r2SCAN predicts that Ba₂Zn₂GeSi in P4mm has a (ρλ)_max (worst transport axis) of 717 ×10⁻¹⁶ Ω m². r2SCAN gives SrPt₂Sn₂ intermetallic in P2₁/m a (ρλ)_max (worst transport axis) of 40.1 ×10⁻¹⁶ Ω m². r2SCAN predicts that Ca₄Au₅Sn₃ intermetallic in Cm has a (ρλ)_max (worst transport axis) of 92.2 ×10⁻¹⁶ Ω m². r2SCAN gives the titanium gold oxide Ti₂AuO in Cmcm a (ρλ)_max (worst transport axis) of 48.5 ×10⁻¹⁶ Ω m². r2SCAN predicts that AgPdIrO4 in Imma has a (ρλ)_max (worst transport axis) of 146 ×10⁻¹⁶ Ω m². r2SCAN predicts that FePt₃Al intermetallic in C2/c has a (ρλ)_max (worst transport axis) of 18.8 ×10⁻¹⁶ Ω m² and a current spin polarization of 60 %. r2SCAN predicts that Mg2InGa8 in P4/mmm has a (ρλ)_max (worst transport axis) of 12.0 ×10⁻¹⁶ Ω m². r2SCAN predicts that Ni₉RhPt₂ intermetallic in P4/mmm has a (ρλ)_max (worst transport axis) of 8.18 ×10⁻¹⁶ Ω m² and a current spin polarization of 42 %. r2SCAN gives the hafnium indium nitride Hf₆InN in R3̄ a (ρλ)_max (worst transport axis) of 22.1 ×10⁻¹⁶ Ω m². r2SCAN gives Ni₈RuRh₂ intermetallic in C2/m a (ρλ)_max (worst transport axis) of 11.7 ×10⁻¹⁶ Ω m² and a current spin polarization of 38 %. r2SCAN predicts that Pt2AgIn in P4/mmm has a (ρλ)_max (worst transport axis) of 21.4 ×10⁻¹⁶ Ω m². r2SCAN gives LaZnGeO in P4/nmm a (ρλ)_max (worst transport axis) of 179 ×10⁻¹⁶ Ω m². r2SCAN gives BaPt₂Zn₄ intermetallic in P4₂/mnm a (ρλ)_max (worst transport axis) of 23.0 ×10⁻¹⁶ Ω m². r2SCAN predicts that the strontium copper silicide SrCu₆Si₄ in P6̄m2 has a (ρλ)_max (worst transport axis) of 16.8 ×10⁻¹⁶ Ω m². r2SCAN gives Hf₂Cr₂Si₂C in C2/m a (ρλ)_max (worst transport axis) of 21.5 ×10⁻¹⁶ Ω m². r2SCAN gives VCr₄Ga intermetallic in C2/m a (ρλ)_max (worst transport axis) of 54.5 ×10⁻¹⁶ Ω m².